First-principles data

AgAuO<sub>2</sub> in No. 14
functional: HSE06 + spin-orbit coupling
undoped Seebeck coefficient (best conducting, 900 K): -823 μV/K
undoped Seebeck coefficient (second, 900 K): -285 μV/K
undoped Seebeck coefficient (third, 900 K): 285 μV/K

PdPS (palladium phosphide sulfide) in No. 60
functional: HSE06 + spin-orbit coupling
undoped Seebeck coefficient (900 K): -433 μV/K

MgCdGe<sub>2</sub>As<sub>4</sub> in No. 82
functional: r2SCAN + spin-orbit coupling
remark: The undoped crystal's own electrons and holes change the coefficient by 10 μV/K or more up to 10¹⁸ per cm³ at 900 K, and the second set's often at heavier doping and lower temperature too. Those values hang on the gap, and on giving electrons and holes the same relaxation time. r2SCAN usually makes a gap too narrow. HSE06 gives these bands a gap of 1.10 eV
undoped Seebeck coefficient (600 K): -432 μV/K
undoped Seebeck coefficient (900 K): -288 μV/K

AgAlSnS<sub>4</sub> in No. 74
functional: HSE06 + spin-orbit coupling
undoped Seebeck coefficient (900 K): -439 μV/K

Ag<sub>3</sub>SbO<sub>4</sub> in No. 91
functional: HSE06 + spin-orbit coupling
undoped Seebeck coefficient (a, 600 K): -681 μV/K
undoped Seebeck coefficient (a, 900 K): -494 μV/K
undoped Seebeck coefficient (c, 600 K): -777 μV/K
undoped Seebeck coefficient (c, 900 K): -549 μV/K

ZrSe<sub>2</sub> (zirconium diselenide) in No. 166
functional: r2SCAN + spin-orbit coupling
remark: The undoped crystal's own electrons and holes change the coefficient by 10 μV/K or more up to 10¹⁹ per cm³ at 600 K and up to 10¹⁹ at 900 K, and the second set's often at heavier doping and lower temperature too. Those values, of which some even have their sign reversed, hang on the gap, and on giving electrons and holes the same relaxation time. r2SCAN usually makes a gap too narrow. HSE06 gives these bands a gap of 0.71 eV
undoped Seebeck coefficient (300 K): 53 μV/K
undoped Seebeck coefficient (600 K): -23 μV/K
undoped Seebeck coefficient (900 K): -40 μV/K

Bi<sub>2</sub>AsS<sub>2</sub> in No. 12
functional: HSE06 + spin-orbit coupling
undoped Seebeck coefficient (third, 300 K): -35 μV/K
undoped Seebeck coefficient (third, 600 K): -25 μV/K
undoped Seebeck coefficient (third, 900 K): -34 μV/K

Ba2CaIn2As4 in C2/m
functional: HSE06 + spin-orbit coupling
undoped Seebeck coefficient (best conducting, 600 K): -701 μV/K
undoped Seebeck coefficient (best conducting, 900 K): -519 μV/K
undoped Seebeck coefficient (second, 600 K): 303 μV/K
undoped Seebeck coefficient (second, 900 K): 321 μV/K
undoped Seebeck coefficient (third, 600 K): -315 μV/K
undoped Seebeck coefficient (third, 900 K): -266 μV/K